Calculated properties

When gaseous MoO2(NH2) (name: amidodioxomolybdenum) is calculated with CCSD(T)//ωB97X-D3(BJ) (remark: not checked against measurements), the first vertical ionization energy is 8.69 eV, the adiabatic ionisation energy is 8.46 eV, the VEA is 1.45 eV, the AEA is 1.69 eV and the vertical detachment energy of the anion is 1.66 eV.